Computed values

Compound & System & Functional & Remark & ¹¹⁵In NQCC (C_Q) [MHz] \\
\hline
amorphous InGaZnO4 & In atom (bonded to 6 O at 2.05 to 2.28 Å), defect-free, quenched sample 6 & HSE06 on r²SCAN geometries & such values missed their lab check, which had only other elements; a learned potential made the glass & 212 \\